As3 Ba2 Bi1 Pd4 (P4̄m2, tetragonal) was studied in r2SCAN, where its number of electrons in occupied 5p states per Ba atom equals 6.0, its occupied Ba 5p band center relative to the Fermi level equals -13.35 eV, its number of electrons in occupied 4d states per Pd atom equals 9.3, its occupied Pd 4d band center relative to the Fermi level equals -3.04 eV, its number of electrons in occupied 6s states per Bi atom equals 1.8 and its occupied Bi 6s band center relative to the Fermi level equals -11.11 eV. C2 Ga1 In1 V4 (P6̄m2, hexagonal) was studied in r2SCAN, where its number of electrons in occupied 4s states per Ga atom equals 1.2, its occupied Ga 4s band center relative to the Fermi level equals -6.57 eV, its number of electrons in occupied 4p states per Ga atom equals 2.3, its occupied Ga 4p band center relative to the Fermi level equals -3.39 eV, its number of electrons in occupied 2p states per C atom equals 3.3 and its occupied C 2p band center relative to the Fermi level equals -4.65 eV. Bi2 Sc3 Te1 (C2/m, monoclinic) was studied in r2SCAN+rVV10, where its number of electrons in occupied 5s states per Te atom equals 1.7, its occupied Te 5s band center relative to the Fermi level equals -12.76 eV, its number of electrons in occupied 5p states per Te atom equals 4.7 and its occupied Te 5p band center relative to the Fermi level equals -4.44 eV. Co4 Ge7 Zr4 (I4/mmm, tetragonal) was studied in r2SCAN, where its number of electrons in occupied 4d states per Zr atom equals 3.2, its occupied Zr 4d band center relative to the Fermi level equals -2.52 eV, its number of electrons in occupied 3d states per Co atom equals 8.0, its occupied Co 3d band center relative to the Fermi level equals -1.86 eV, its number of electrons in occupied 4s states per Ge atom equals 1.4 and its occupied Ge 4s band center relative to the Fermi level equals -9.28 eV.